Computed values

| compound | space group | theory | remark | mixing energy relative to MoSn₂ and WSn₂ in the P6222 structure [meV per atom] |
|---|---|---|---|---|
| MoW₂Sn₆ | No. 21 | vdW-DF-cx | doubtful: it includes the strain energy of another functional's geometry | -2.711 |